{"formula": "NaCl-type InTe", "xc": "LAK", "density of states within about 0.2 eV of the Fermi energy [states/eV per atom]": 0.518}
{"formula": "TaSiCSn", "sg": "Pmm2", "xc": "DFT-r2SCAN", "density of states within about 0.2 eV of the Fermi energy [states/eV per atom]": 0.529, "average Fermi velocity [10⁵ m/s]": 3.788}